short-circuited Ru(0001)/Hf<sub>0.5</sub>Zr<sub>0.5</sub>O<sub>2</sub>(111)/Ru(0001) capacitor with a polar Pca2_1 film, 6 cation planes thick, ordered alloy, hcp Ru strained to fit the film, abrupt single-domain model, polarization counted from cubic fluorite, with 1/2 O removed and 1/2 N added for each outermost cation at its top interface, at the top electrode / PBEsol on r²SCAN+rVV10 geometries (remark: the same calculation in r2SCAN+rVV10 missed its lab check; includes any change in the interface's bonding) / change in the electron barrier on polarization switching (pointing away from the electrode minus toward it): 0.04 eV
columnar-ordered Sc-substituted wurtzite AlN (Sc on 41.7% of cation sites, filled columns parallel to the c axis), stress-free, Al28Sc20N48 cell / r²SCAN+rVV10 / mean Bader charge of Al: 2.49 e / mean Bader charge of Sc: 1.89 e / mean Bader charge of N: -2.24 e
the gas-phase reaction ZrCl3(OEt) → ZrCl2(OEt) + Cl / a collision-limit estimate on CCSD(T)//PBE0-D3(BJ) (remark: not checked against measurements) / log10 of an upper bound on the high-pressure rate constant in s⁻¹ (200 °C): -35.3 / log10 of an upper bound on the high-pressure rate constant in s⁻¹ (300 °C): -26.1 / log10 of an upper bound on the high-pressure rate constant in s⁻¹ (400 °C): -19.6
gaseous AlH2(OiPr)⁺, doublet, cation of: dihydrido(isopropoxo)aluminium / ωB97X-D3(BJ) / Al-H distance (center to ligand): 1.558 Å / Al-O distance: 1.809 Å / H-Al-H angle: 142 degrees / smallest H-Al-O angle: 108 degrees / largest H-Al-O angle: 110 degrees
interstitial Cu in amorphous Y<sub>2</sub>O<sub>3</sub>, charge +1, Fermi level at mid-gap, mean over cells' lowest sites / DD-PBE0 on r²SCAN geometries (remark: not checked against measurements; a learned potential made the glass; the glass settled further in some cells) / solution energy (against a free Cu atom): -3.32 eV
In(OH)<sub>2</sub>(H<sub>2</sub>O)–PH<sub>2</sub> + H2O (aqueous In–P cleavage assisted by NH<sub>3</sub>, InP cluster model), 3 further explicit waters, etchant at 1 mol/L, hydrolysis / r²SCAN-D4/SMD//B3LYP-D4 (remark: this method missed its lab check; includes the metal's uptake of water; the metal may hold too few waters) / Gibbs energy of the reactant complex relative to the separated reactants (25 °C): -22.7 kJ/mol / Gibbs energy of the first transition state relative to the separated reactants (H transfer, 25 °C): 57.1 kJ/mol / Gibbs energy of the intermediate relative to the separated reactants (with the bond whole and no new group other than water on the metal, 25 °C): 18.3 kJ/mol / Gibbs energy of the product complex relative to the separated reactants (25 °C): 15.8 kJ/mol
gas-phase DEA channel W(NH<sub>2</sub>)<sub>3</sub> + e⁻ → W(NH<sub>2</sub>)<sub>2</sub>⁻ + NH<sub>2</sub> / ωB97M-V//ωB97X-D3(BJ) (remark: not checked against measurements) / thermochemical threshold energy at 0 K: 3.35 eV
O-precovered Ru(0001) (0.25 ML, hcp sites, 2×2), C atom (bonded to 3 H, and to Ru of the surface) of intact adsorbed AlMe3, coverage 0.99 per nm² / PBEsol ΔSCF on r²SCAN+rVV10 geometries (remark: not checked against measurements; partly dissociated, with a bond stretched by over 18%; at best metastable, as a reacted form is lower) / core-level C 1s binding-energy shift (relative to C bonded to 3 H and Al in gaseous AlMe3, after adding the adsorbate-free surface's work function): -0.43 eV